Simulation summary

Within r²SCAN shifted to the HSE06 gap, RbCrIO6 (C2) is found to have an E_onset (direct absorption, α = 1/μm) of 2.97 eV, a calculated onset energy in excess of the band gap Eg of 0.01 eV, an E_onset (direct absorption, α = 10/μm) of 4.25 eV, an absorption coefficient at 589 nm from direct transitions of 0.00 per μm and a photovoltaic efficiency limit of a 0.5 μm film from direct optical transitions of 3.3 %.
Within r²SCAN+rVV10 shifted to the HSE06 gap, C5H6N2O5 (P-1) is found to have an E_onset (direct absorption, α = 1/μm) of 3.69 eV, a calculated onset energy in excess of the band gap Eg of 0.15 eV, an E_onset (direct absorption, α = 10/μm) of 3.70 eV, an absorption coefficient at 589 nm from direct transitions of 0.00 per μm and a photovoltaic efficiency limit of a 0.5 μm film from direct optical transitions of 0.6 %.
Within r²SCAN shifted to the HSE06 gap+SOC, Pb2CdO2ICl (Cm) is found to have an E_onset (direct absorption, α = 1/μm) of 2.90 eV, a calculated onset energy in excess of the band gap Eg of 0.22 eV, an E_onset (direct absorption, α = 10/μm) of 3.68 eV, an absorption coefficient at 589 nm from direct transitions of 0.00 per μm and a photovoltaic efficiency limit of a 0.5 μm film from direct optical transitions of 5.1 %.
Cs2PdTeO6 (P-3m1) was studied in r²SCAN shifted to the HSE06 gap, where its E_onset (direct absorption, α = 1/μm) equals 4.03 eV, its calculated onset energy in excess of the band gap Eg equals 0.25 eV, its E_onset (direct absorption, α = 10/μm) equals 4.09 eV, its absorption coefficient at 589 nm from direct transitions equals 0.00 per μm and its photovoltaic efficiency limit of a 0.5 μm film from direct optical transitions equals 0.0 %.
Within r²SCAN+rVV10 shifted to the HSE06 gap, PdC10N2H10Cl2 (P-1) is found to have an E_onset (direct absorption, α = 1/μm) of 4.15 eV, a calculated onset energy in excess of the band gap Eg of 0.06 eV, an E_onset (direct absorption, α = 10/μm) of 4.69 eV, an absorption coefficient at 589 nm from direct transitions of 0.00 per μm and a photovoltaic efficiency limit of a 0.5 μm film from direct optical transitions of 0.0 %.
Within r²SCAN shifted to the HSE06 gap+SOC, KTl2YCl6 (potassium thallium yttrium chloride) (P2_1/c) is found to have an E_onset (direct absorption, α = 1/μm) of 4.91 eV, a calculated onset energy in excess of the band gap Eg of 0.01 eV, an E_onset (direct absorption, α = 10/μm) of 5.08 eV, an absorption coefficient at 589 nm from direct transitions of 0.00 per μm and a photovoltaic efficiency limit of a 0.5 μm film from direct optical transitions of 0.0 %.
Within r²SCAN+rVV10 shifted to the HSE06 gap, FrTaCl6 (francium tantalum chloride) (C2/c) is found to have an E_onset (direct absorption, α = 1/μm) of 4.16 eV, a calculated onset energy in excess of the band gap Eg of 0.12 eV, an E_onset (direct absorption, α = 10/μm) of 4.25 eV, an absorption coefficient at 589 nm from direct transitions of 0.00 per μm and a photovoltaic efficiency limit of a 0.5 μm film from direct optical transitions of 0.0 %.
Within r²SCAN shifted to the HSE06 gap, Mg3MoO6 (magnesium molybdenum oxide) (R-3) is found to have an E_onset (direct absorption, α = 1/μm) of 3.94 eV, a calculated onset energy in excess of the band gap Eg of 0.12 eV, an E_onset (direct absorption, α = 10/μm) of 4.12 eV, an absorption coefficient at 589 nm from direct transitions of 0.00 per μm and a photovoltaic efficiency limit of a 0.5 μm film from direct optical transitions of 0.0 %.
K2PrI5 (potassium praseodymium iodide) (Pnma) was studied in r²SCAN+rVV10 shifted to the HSE06 gap (remark: 4f levels left out), where its E_onset (direct absorption, α = 1/μm) equals 3.99 eV, its calculated onset energy in excess of the band gap Eg equals 0.12 eV, its E_onset (direct absorption, α = 10/μm) equals 4.09 eV, its absorption coefficient at 589 nm from direct transitions equals 0.00 per μm and its photovoltaic efficiency limit of a 0.5 μm film from direct optical transitions equals 0.0 %.
Na2CO3 (C2/m) was studied in r²SCAN shifted to the HSE06 gap, where its E_onset (direct absorption, α = 1/μm) equals 7.23 eV, its calculated onset energy in excess of the band gap Eg equals 1.22 eV, its E_onset (direct absorption, α = 10/μm) equals 8.29 eV, its absorption coefficient at 589 nm from direct transitions equals 0.00 per μm and its photovoltaic efficiency limit of a 0.5 μm film from direct optical transitions equals 0.0 %.
Within r²SCAN+U shifted to the HSE06 gap, CoTi4(PO4)6 (R-3) is found to have an E_onset (direct absorption, α = 1/μm) of 4.52 eV, a calculated onset energy in excess of the band gap Eg of 0.19 eV, an E_onset (direct absorption, α = 10/μm) of 4.71 eV, an absorption coefficient at 589 nm from direct transitions of 0.00 per μm and a photovoltaic efficiency limit of a 0.5 μm film from direct optical transitions of 0.0 %.
KTl2AsCl6 (R-3) was studied in r²SCAN+rVV10 shifted to the HSE06 gap, where its E_onset (direct absorption, α = 1/μm) equals 4.43 eV, its calculated onset energy in excess of the band gap Eg equals 0.22 eV, its E_onset (direct absorption, α = 10/μm) equals 4.46 eV, its absorption coefficient at 589 nm from direct transitions equals 0.00 per μm and its photovoltaic efficiency limit of a 0.5 μm film from direct optical transitions equals 0.0 %.
Within r²SCAN shifted to the HSE06 gap, MgHfO3 (Cmcm) is found to have an E_onset (direct absorption, α = 1/μm) of 4.99 eV, a calculated onset energy in excess of the band gap Eg of 0.41 eV, an E_onset (direct absorption, α = 10/μm) of 6.08 eV, an absorption coefficient at 589 nm from direct transitions of 0.00 per μm and a photovoltaic efficiency limit of a 0.5 μm film from direct optical transitions of 0.0 %.
RbBe2VF8 (R-3) was studied in r²SCAN+U shifted to the HSE06 gap, where its E_onset (direct absorption, α = 1/μm) equals 6.13 eV, its calculated onset energy in excess of the band gap Eg equals 2.32 eV, its E_onset (direct absorption, α = 10/μm) equals 7.45 eV, its absorption coefficient at 589 nm from direct transitions equals 0.00 per μm and its photovoltaic efficiency limit of a 0.5 μm film from direct optical transitions equals 0.0 %.
Within r²SCAN+rVV10 shifted to the HSE06 gap, KTlIn2Cl8 (potassium thallium indium chloride) (I-4) is found to have an E_onset (direct absorption, α = 1/μm) of 4.71 eV, a calculated onset energy in excess of the band gap Eg of 0.09 eV, an E_onset (direct absorption, α = 10/μm) of 4.73 eV, an absorption coefficient at 589 nm from direct transitions of 0.00 per μm and a photovoltaic efficiency limit of a 0.5 μm film from direct optical transitions of 0.0 %.
Within r²SCAN shifted to the HSE06 gap, CsRbCdF4 (cesium rubidium cadmium fluoride) (I4mm) is found to have an E_onset (direct absorption, α = 1/μm) of 7.09 eV, a calculated onset energy in excess of the band gap Eg of 1.08 eV, an E_onset (direct absorption, α = 10/μm) of 7.59 eV, an absorption coefficient at 589 nm from direct transitions of 0.00 per μm and a photovoltaic efficiency limit of a 0.5 μm film from direct optical transitions of 0.0 %.
Within r²SCAN+rVV10 shifted to the HSE06 gap, Rb2CuCl3 (Pnma) is found to have an E_onset (direct absorption, α = 1/μm) of 4.05 eV, a calculated onset energy in excess of the band gap Eg of 0.12 eV, an E_onset (direct absorption, α = 10/μm) of 6.08 eV, an absorption coefficient at 589 nm from direct transitions of 0.00 per μm and a photovoltaic efficiency limit of a 0.5 μm film from direct optical transitions of 0.0 %.
MnSe (manganese selenide) (P6_3mc) was studied in r²SCAN shifted to the HSE06 gap, where its E_onset (direct absorption, α = 1/μm) equals 3.43 eV, its calculated onset energy in excess of the band gap Eg equals 0.15 eV, its E_onset (direct absorption, α = 10/μm) equals 3.72 eV, its absorption coefficient at 589 nm from direct transitions equals 0.00 per μm and its photovoltaic efficiency limit of a 0.5 μm film from direct optical transitions equals 1.6 %.
C11H18Cl2N4OPdS (P-1) was studied in r²SCAN+rVV10 shifted to the HSE06 gap, where its E_onset (direct absorption, α = 1/μm) equals 4.72 eV, its calculated onset energy in excess of the band gap Eg equals 0.06 eV, its E_onset (direct absorption, α = 10/μm) equals 5.21 eV, its absorption coefficient at 589 nm from direct transitions equals 0.00 per μm and its photovoltaic efficiency limit of a 0.5 μm film from direct optical transitions equals 0.0 %.
Within r²SCAN+rVV10 shifted to the HSE06 gap, Cs3AuF2 (cesium gold fluoride) (Pmc2_1) is found to have an E_onset (direct absorption, α = 1/μm) of 2.90 eV, a calculated onset energy in excess of the band gap Eg of 0.02 eV, an E_onset (direct absorption, α = 10/μm) of 3.52 eV, an absorption coefficient at 589 nm from direct transitions of 0.00 per μm and a photovoltaic efficiency limit of a 0.5 μm film from direct optical transitions of 5.7 %.
Ca4ZrTi3Si4O20 (P-1) was studied in r²SCAN shifted to the HSE06 gap, where its E_onset (direct absorption, α = 1/μm) equals 4.75 eV, its calculated onset energy in excess of the band gap Eg equals 0.09 eV, its E_onset (direct absorption, α = 10/μm) equals 4.94 eV, its absorption coefficient at 589 nm from direct transitions equals 0.00 per μm and its photovoltaic efficiency limit of a 0.5 μm film from direct optical transitions equals 0.0 %.
Within r²SCAN+rVV10 shifted to the HSE06 gap, C11H18O4 (P2_1) is found to have an E_onset (direct absorption, α = 1/μm) of 6.25 eV, a calculated onset energy in excess of the band gap Eg of 0.08 eV, an E_onset (direct absorption, α = 10/μm) of 6.55 eV, an absorption coefficient at 589 nm from direct transitions of 0.00 per μm and a photovoltaic efficiency limit of a 0.5 μm film from direct optical transitions of 0.0 %.
(H5O2)2(SO4) (P-42_1c) was studied in r²SCAN+rVV10 shifted to the HSE06 gap, where its E_onset (direct absorption, α = 1/μm) equals 8.72 eV, its calculated onset energy in excess of the band gap Eg equals 1.20 eV, its E_onset (direct absorption, α = 10/μm) equals 9.48 eV, its absorption coefficient at 589 nm from direct transitions equals 0.00 per μm and its photovoltaic efficiency limit of a 0.5 μm film from direct optical transitions equals 0.0 %.
Within r²SCAN+U shifted to the HSE06 gap, Li5CrBr4Cl4 (Cmmm) is found to have an E_onset (direct absorption, α = 1/μm) of 3.54 eV, a calculated onset energy in excess of the band gap Eg of 0.24 eV, an E_onset (direct absorption, α = 10/μm) of 3.68 eV, an absorption coefficient at 589 nm from direct transitions of 0.00 per μm and a photovoltaic efficiency limit of a 0.5 μm film from direct optical transitions of 1.3 %.